Computed values

Calculations on the (11-2) face of Ca2FeRhO6 [P-1, No. 2] (top layer half a plane of O, then Ca2FeRhO2) with DFT-r2SCAN yield a local magnetic moment of the topmost Rh atoms of 0.64 μ_B and a local magnetic moment of the topmost Fe atoms of 3.37 μ_B.

Calculations on the (110) face of Ag2Al2Se3S [C2, No. 5] (top layer Ag, then Se, from the bulk band edges) with DFT-r2SCAN yield an electron affinity (EA) of 3.88 eV.

Calculations on Te vacancy in Zn5Te4S [Imm2] (site 4d at 0 0.3 0.29, in the growth that favours it most) with r2SCAN+rVV10 with HSE06 band edges yield a formation energy with the Fermi level at midgap of 1.97 eV.

Calculations on the (11-1) face of monoclinic gadolinium orthoniobate (top layer O, then Gd) with DFT-r2SCAN yield a mean in-plane tensile surface stress of 0.9 N/m.

Calculations on the complex formed by a Si substitutional and a Mg substitutional (SiC–MgC) in diamond (carbon) with DFT-HSE06 yield a μ_spin(q = +1) of 1 μ_B, a μ_spin(q = 0) of 0 μ_B, a μ_spin(q = -1) of 1 μ_B and a μ_spin(q = -2) of 0 μ_B.

With r2SCAN+rVV10, we obtain for a statistically disordered mixed crystal of CdSn0.35Si0.65As2 [I-42d, No. 122] an average Sn–As nearest-neighbor distance of 2.59 Å and an average Si–As nearest-neighbor distance of 2.37 Å.

With DFT-r2SCAN, we obtain for the Pd–V antisite pair in A15 V3Pd [Pm-3n, No. 223] (charge: 0) a formation energy of a pair of neighbouring anti-site defects of 0.17 eV.

With r2SCAN with HSE06 band edges, we obtain for Fr vacancy in Fr3Lu(PO4)2 [P-3m1] (site 2d at 1/3 2/3 0.23) (remark: further charges may be stable) a PL band width W(300 K) for electron capture by the 0 state of 0.78 eV.

With DFT-r2SCAN, we obtain for the (001) face of DyAgSe2 [P212121, No. 19] (top layer Se, then DyAg, Se and Se) a Δz of surface Se (positive away from the slab center) of 0.16 Å.

With DFT-HSE06, we obtain for Er vacancy in Er3CuSnS7 [P63] (remark: further charges may be stable; 4f levels left out) a (+/2−) charge transition level above the VBM of 0.78 eV, a (+/2−) charge transition level below the CBM of 1.70 eV, a (2−/3−) charge transition level above the VBM of 1.21 eV and a (2−/3−) charge transition level below the CBM of 1.27 eV.

With DFT-r2SCAN, we obtain for the (211) surface of LaCu7O12 [Im-3] (ending in O over O and O, from the bulk band edges) an electron affinity (EA) of 6.83 eV.

With DFT-r2SCAN, we obtain for the complex formed by interstitial Si and a Pt substitutional (Si(i)–Pt(Si)) in diamond cubic elemental silicon [Fd-3m, No. 227] (remark: Pt_Si–Si_i(+1) has rearranged away from the named sites) an E_bind (positive means attraction) for (Pt(Si)-Si(i))[+] from Pt(Si)[0] + Si(i)[+] of 2.94 eV.

With DFT-HSE06, we obtain for the complex formed by substitutional Nb on the Hf site and substitutional C on the O site (NbHf–CO) in monoclinic hafnium(IV) oxide [P21/c, No. 14] a metastable (2+/+) charge transition level above the VBM of 2.74 eV, a metastable (2+/+) charge transition level below the CBM of 2.94 eV, a metastable (+/0) charge transition level above the VBM of 2.75 eV, a metastable (+/0) charge transition level below the CBM of 2.94 eV, a metastable (0/−) charge transition level above the VBM of 2.47 eV and a metastable (0/−) charge transition level below the CBM of 3.22 eV.

With DFT-HSE06, we obtain for a missing Zn atom (VZn) in zinc-blende ZnS (remark: the host may rearrange around v_Zn(+1); shallow levels aren't counted) a max. stable charge state of 1 e.

Calculations on Cu2FeGeSe4 [I-42m] with DFT-r2SCAN yield a net spin moment of 0.00 μ_B/atom.

Calculations on Mg3MnCl8 [R-3m, No. 166] with r2SCAN+U+rVV10 yield a Mg–Cl nearest-neighbor distance of 2.50 Å and a Mn–Cl nearest-neighbor distance of 2.54 Å.